| compound | symmetry | system | theory | volume [Å³ per atom] |
|---|---|---|---|---|
| GeC | P63/mmc | at 0.5 GPa | MACE-MPA-0+D3(BJ) (machine-learned potential) | 15.0 |